Computed values

Q: What does DFT-LDA give for monoclinic Cu4Mg2TiSnS2Te6 (Cm) (remark: doubtful: it includes the strain energy of another functional's geometry)?
A: The Cu2MgSnSTe3–Cu2MgTiSTe3 mixing energy (Cm endmembers as reference) is 2.664 meV atom⁻¹.